Sr₇Ca₄W₂Re₂O₂₄ in I4₁/a, No. 88, (101) facet | DFT-r2SCAN (remark: may be polar) | E_surf 0.8 J m⁻²
Pt5AgP in P4/mmm, (113) surface | r²SCAN+rVV10 | E_surf 1.8 J m⁻²
Li₃Mg₂Si₅ in P4/mmm, No. 123, (215) facet | DFT-r2SCAN | E_surf 0.4 J m⁻²
Ca2Pd3Zn in R-3m, (20-25) surface | DFT-r2SCAN | E_surf 1.1 J m⁻²
ordered Hg₀.₂₅Zn₀.₇₅Se in Pmn2₁, No. 31, (110) facet | r²SCAN+rVV10 | E_surf 0.4 J m⁻²
LiBe3B4N in P-6m2, (0001) surface | DFT-r2SCAN | E_surf 0.9 J m⁻²
Mg₄As₂Te in Fd3̄m, No. 227, (110) facet | DFT-r2SCAN | E_surf 0.8 J m⁻²
CdBe₂Te₃ in P4₂/mnm, No. 136, (201) facet | r²SCAN+rVV10 | E_surf 0.4 J m⁻²
ScCuAl4 in I4/mmm, (101) surface | DFT-r2SCAN | E_surf 1.4 J m⁻²
NaLiTlBi in P4/nmm, (201) surface | DFT-r2SCAN (remark: perhaps lowered by a distortion) | E_surf 0.4 J m⁻²
Rh₃Bi₂ in R3̄m, No. 166, (0001) facet | DFT-r2SCAN | E_surf 0.8 J m⁻²
La6RhO12 in R-3, (10-10) surface | DFT-r2SCAN | E_surf 0.9 J m⁻²
ZrIrIn in P6̄2m, No. 189, (202̄1) facet | DFT-r2SCAN | E_surf 1.6 J m⁻²
CaGaC₃ in P6₃/mmc, No. 194, (0001) facet | DFT-r2SCAN | E_surf 0.6 J m⁻²
K₃LiCuSiAs₃ in P6̄, No. 174, (101̄0) facet | r²SCAN+rVV10 | E_surf 0.5 J m⁻²
LaAcO2Te in P3m1, (11-20) surface | r²SCAN+rVV10 | E_surf 0.7 J m⁻²
(ClF₂)(PF₆) in P1̄, No. 2, (012̄) facet | r²SCAN+rVV10 | E_surf 0.2 J m⁻²
KGeAs in P6₃mc, No. 186, (101̄0) facet | r²SCAN+rVV10 | E_surf 0.6 J m⁻²
BaLa₄Si₃O₁₃ in P2₁/m, No. 11, (110) facet | DFT-r2SCAN | E_surf 0.9 J m⁻²
NaSr2SbO in P4/mmm, (101) surface | r²SCAN+rVV10 | E_surf 0.8 J m⁻²
Mg₂TiB₆ in Pbam, No. 55, (111) facet | DFT-r2SCAN | E_surf 2.4 J m⁻²
GeSiB₃₉As₃₉ in Pmm2, No. 25, (021) facet | DFT-r2SCAN (remark: may be polar) | E_surf 2.0 J m⁻²
Si₂B₇P₇ in R3m, No. 160, (213̄1) facet | DFT-r2SCAN (remark: may be polar) | E_surf 1.9 J m⁻²
In₂BrCl₂ in P4/mmm, No. 123, (210) facet | r²SCAN+rVV10 (remark: perhaps lowered by a distortion) | E_surf 0.1 J m⁻²